substitutional B at a site 1.5 Å below the W(100) surface, structural relaxation displaces boron from the site
functional: r2SCAN+rVV10 on rescaled rev-vdW-DF2 geometries
remark: the same calculation in rev-vdW-DF2 missed its lab check on pure metals
substitutional impurity formation energy (μ_B set by gaseous BH₃ minus 3/2 H₂, μ_W by bulk solid W): -0.28 eV
energy of the impurity at this site relative to the same kind of site 4.6 Å deep (negative means more stable here): -2.51 eV

amorphous Si-O-C network in which 9% of the atoms are C and none are H (model stoichiometry Si₄₂C₁₀O₆₄), one N2 molecule, at the minimum-energy site of one simulation cell, centre 3.24 Å from the closest atom of the guest-free glass, closest contact N···O = 3.20 Å
functional: r2SCAN on r2SCAN+rVV10 geometries
remark: not checked against measurements; the glass is a bond-switching model; for the intact gas, which may also react with the glass
energy of solution from the gas phase (negative if energetically favourable): -0.08 eV